Computed values

At the HSE06 level, Ni6InGaN (space group F-43m, #216) (remark: doubtful: it includes the strain energy of another functional's geometry) shows an energy of mixing from Ni6In2N and Ni6Ga2N in the Fm-3m structure of 15.55 meV/atom.